First-principles data

r²SCAN+rVV10 with HSE06 band edges gives MgI2 on MoSTe a conduction band offset ΔEc (positive if lower in MoSTe) of 0.728 eV.
r²SCAN+rVV10 predicts that the Cr(100)/cubic SrZrO₃(100) interface (remark: this method failed a lab check: work of separation) has a work of separation (WoS) of 2.40 J/m^2.
r²SCAN+rVV10 predicts that the Cu₃Sn(100)/Cu₂CdGeTe₄(110) interface (remark: this method failed a lab check: work of separation) has a work of separation (WoS) of 1.02 J/m^2.
r²SCAN+rVV10 with HSE06 band edges gives an AuSn(101̄1)/KNdTe₂(101̄4) Schottky contact (remark: this method failed a lab check: a barrier's change between two metals on one substrate; 4f levels left out) an Ec − EF at the interface of 0.591 eV and an EF − Ev at the interface of 0.998 eV.
r²SCAN predicts that the scandium hafnium nitride Sc₄HfN₅ (space group Immm) has a bulk modulus B of 226 GPa.
r²SCAN+rVV10 gives the NbRu(101)/ErAuSn(100) interface a minimum distance across the interface d_min of 2.58 angstrom and a dipole-induced potential shift at the interface of 0.459 eV.
r²SCAN+rVV10 gives the Pt(111)/ThNi₂(101̄0) interface, fit 3 a work of separation (WoS) of 4.94 J/m^2, a minimum distance across the interface d_min of 2.40 angstrom and a CPD of 1.55 eV.
HSE06 + spin-orbit coupling predicts that the In₀.₇₅Al₀.₂₅As₀.₁₂₅Sb₀.₈₇₅/InSb heterojunction (substrate: InSb(001)) has a conduction band offset ΔEc (positive if lower in In₀.₇₅Al₀.₂₅As₀.₁₂₅Sb₀.₈₇₅) of -0.0851 eV, a valence band offset ΔEv (positive if lower in InSb) of -0.0501 eV, a calculated energy gap of In₀.₇₅Al₀.₂₅As₀.₁₂₅Sb₀.₈₇₅ of 0.212 eV and a calculated energy gap of InSb of 0.0771 eV.
r²SCAN+rVV10 gives the Fe₃O₄(110)/MnF₂(100) interface (remark: this method failed a lab check: work of separation) a work of separation (WoS) of 0.968 J/m^2.
r²SCAN+rVV10 gives the LaBi(100)/GaS(0001) interface a minimum distance across the interface d_min of 3.39 angstrom and a dipole-induced potential shift at the interface of -0.171 eV.
r²SCAN+rVV10 predicts that the AlSb(110)/GeS(100) interface has a work of separation (WoS) of 0.316 J/m^2, a minimum distance across the interface d_min of 2.31 angstrom and a dipole-induced potential shift at the interface of 0.623 eV.
r²SCAN+rVV10 with HSE06 band edges predicts that Fm-3m CaSe(100) on R-3m Sb2Te2Se(0001) has a valence band offset ΔEv (positive if lower in Sb₂Te₂Se) of -0.624 eV and a conduction band offset ΔEc (positive if lower in Sb₂Te₂Se) of 2.02 eV.
r²SCAN+rVV10 with HSE06 band edges gives a Ta(110)/LiNbO₃(112̄0) Schottky contact (remark: this method failed a lab check: a barrier's change between two metals on one substrate) an Ec − EF at the interface of 0.859 eV and an EF − Ev at the interface of 4.18 eV.
r²SCAN+rVV10 with HSE06 band edges gives a PdAs₂(100)/Ag₂ZnSnS₄(110) Schottky contact, fit 2 (remark: this method failed a lab check: a barrier's change between two metals on one substrate) an Ec − EF at the interface of 0.000629 eV and an EF − Ev at the interface of 1.32 eV.
r²SCAN+rVV10 with HSE06 band edges predicts that an IrO₂(110)/BaS(100) Schottky contact (remark: this method failed a lab check: a barrier's change between two metals on one substrate) has an Ec − EF at the interface of 1.78 eV and an EF − Ev at the interface of 1.28 eV.
a dielectric-dependent hybrid + spin-orbit coupling gives the BaₓCa₁₋ₓHfO₃ (x = 0.5)/CaSnO₃ heterojunction (substrate: KSbO₃(001)) a valence band offset ΔEv (positive if lower in CaSnO₃) of 0.342 eV, a calculated energy gap of Ba₀.₅Ca₀.₅HfO₃ of 5.87 eV and a calculated energy gap of CaSnO₃ of 4.94 eV.